The (001) surface of FeB-type YPt (space group Pnma) was studied in r²SCAN, where its surface energy per unit area equals 1.30 J/m^2.